First-principles data

Task: estimate the r2SCAN result for alpha-silver antimony sulfide (space group C2/c).
Answer: elastic constant (C44) 10.6 GPa, elastic constant (C55) 11.6 GPa, elastic constant (C66) 16.4 GPa, elastic constant (C15) -7.0 GPa, elastic constant (C25) -1.6 GPa and elastic constant (C35) -5.3 GPa

Q: What does r2SCAN give for monoclinic intermetallic Ag<sub>8</sub>In<sub>2</sub>Al (space group C2/m)?
A: The interband ε2 (0.5 eV) is 74, the interband ε2 (0.75 eV) is 49, the interband ε2 (1 eV) is 32, the interband ε2 (1.25 eV) is 23, the interband ε2 (1.5 eV) is 17 and the interband ε2 (2 eV) is 14.

Task: estimate the r2SCAN result for V5Ir2Pt4 (space group Pbam).
Answer: net spin moment (with spin-orbit coupling) 0.00 μB per formula unit

Task: estimate the r2SCAN result for tetragonal yttrium zirconium sulfide (YZrS) (space group P4/nmm).
Answer: log moment slope with log volume 3.09 and hydrostatic bulk modulus 87.4 GPa